rVV10 run on Zr₂Rh₄AlBi intermetallic in R3̄m finished: average DOS within approximately ±0.2 eV of the Fermi level = 0.452 states/eV per atom
GGA-PBE run on TiZr2Se6 in Immm finished: average DOS within approximately ±0.2 eV of the Fermi level = 0.574 states/eV per atom, spin polarisation in the vicinity of the Fermi level = 62.25 %, largest atomic spin magnetic moment = 0.506 μ_B
GGA-PBE run on hafnium zirconium niobium nitride Hf₂ZrNbN₄ in P2/m, biaxially strained by +2.4% in the (001) plane, cell otherwise fixed finished: average DOS within approximately ±0.2 eV of the Fermi level = 0.390 states/eV per atom, E_strained − E_unstrained = 24.08 meV atom⁻¹, average in-plane stress (tensile positive) = 13.32 GPa
PBE+D3(BJ) run on PdNb2S3Se3 in Cm, -0.8% uniaxial strain along [010] finished: average DOS within approximately ±0.2 eV of the Fermi level = 0.183 states/eV per atom, E_strained − E_unstrained = 0.750 meV atom⁻¹, σ_uniaxial (tensile > 0) = -1.233 GPa
optB88-vdW run on lead hafnium niobium oxide Pb₂HfNbO₆ in P4/mmm, biaxially strained by +1.5% in the (001) plane, cell otherwise fixed finished: average DOS within approximately ±0.2 eV of the Fermi level = 0.404 states/eV per atom, average in-plane stress (tensile positive) = 5.705 GPa
r²SCAN run on PtGe₃Se₃Te in P4/mmm, uniaxial strain ∥ [110]: +2%, transverse dimensions constant (remark: doubtful) finished: average DOS within approximately ±0.2 eV of the Fermi level = 0.225 states/eV per atom
GGA-PBEsol run on hexagonal ReB₂, under an applied pressure of 1.5 GPa finished: average DOS within approximately ±0.2 eV of the Fermi level = 0.211 states/eV per atom
rev-vdW-DF2 run on TiWSTe₃ in P3m1 finished: average DOS within approximately ±0.2 eV of the Fermi level = 0.432 states/eV per atom
WC run on Al₂In₂NAs₃ in Pm, uniaxial strain ε = -1.2% along [100] finished: average DOS within approximately ±0.2 eV of the Fermi level = 0.083 states/eV per atom, E_strained − E_unstrained = 0.497 meV atom⁻¹, σ_uniaxial (tensile > 0) = -0.633 GPa
PBE+SOC run on platinum nickel germanide PtNiGe₂ in Pmc2₁, uniaxial strain ε = -2.4% along [010] finished: average DOS within approximately ±0.2 eV of the Fermi level = 0.265 states/eV per atom
r2SCAN+rVV10 run on lead antimonide PbSb in P4/mmm finished: average DOS within approximately ±0.2 eV of the Fermi level = 0.592 states/eV per atom
WC run on Al₂Cu intermetallic in C2/m finished: average DOS within approximately ±0.2 eV of the Fermi level = 0.306 states/eV per atom
SCAN run on CsCl-type MnV finished: average DOS within approximately ±0.2 eV of the Fermi level = 0.243 states/eV per atom, mean carrier speed at the Fermi energy = 6.251 10⁵ m/s
DFT-LDA run on CuSn2ZnO4 in P4mm finished: average DOS within approximately ±0.2 eV of the Fermi level = 0.231 states/eV per atom
GFN1-xTB (tight binding) run on Ti2SSe3, sheet, +1.5% uniaxial strain in its plane, at right angles to a shortest lattice vector, other dimensions held finished: average DOS within approximately ±0.2 eV of the Fermi level = 0.399 states/eV per atom, E_strained − E_unstrained = 0.786 meV atom⁻¹, uniaxial stress as force per unit width (positive for tension) = 0.535 N/m
r²SCAN run on LaRhGe3 in I4mm, +2% biaxial strain in the (001) plane, other dimensions held finished: average DOS within approximately ±0.2 eV of the Fermi level = 0.337 states/eV per atom, E_strained − E_unstrained = 11.21 meV atom⁻¹, average in-plane stress (tensile positive) = 4.459 GPa